{"formula": "LiNbO3-type MnO₃Ti(011̄5) surface", "xc": "r²SCAN+U", "surface energy per unit area [J m⁻²]": 1.3}
{"formula": "cubic perovskite SrNbO3", "sg": "Pm-3m", "case": "(221) surface", "xc": "r2SCAN", "surface energy per unit area [J m⁻²]": 1.4}
{"formula": "orthorhombic CdP₂", "xc": "r²SCAN+rVV10", "compression modulus [GPa]": 65}
{"formula": "MnO₃Y", "sg": "P6₃cm, #185", "xc": "a learned potential, quasi-harmonic to first order, on a structure that the potential relaxed and DFT didn't", "mean linear thermal expansivity at 300 K calculated with a machine-learned force field (MLFF) [ppm/°C]": 7.8, "mean αL (ML potential, 300–1000 K) [ppm/°C]": 9.2, "mean Grüneisen constant at 300 K using a machine-learned force field": 1.48, "thermal pressure coefficient at 300 K from a machine-learning potential [MPa/K]": 3.86, "axial thermal expansivity along a at T = 300 K using a machine-learned force field [ppm/°C]": 11.3, "MLIP-predicted axial thermal expansion coefficient αb at 300 K [ppm/°C]": 11.3}
{"formula": "Ge₂PtTb", "sg": "Immm, #71", "xc": "r2SCAN", "projected density of states (PDOS) of platinum d orbitals at EF [per eV per Pt atom]": 0.149}
{"formula": "As₃BaCu₅", "sg": "Cmcm, #63", "xc": "r2SCAN", "compression modulus [GPa]": 91}
{"formula": "MnReRh₆", "sg": "P4/mmm, #123", "xc": "r2SCAN", "volume [Å^3/atom]": 14}
{"formula": "AgAu₂Ba₂", "sg": "C2/m, #12", "xc": "r2SCAN", "formation energy from the elements [eV/atom]": -0.7}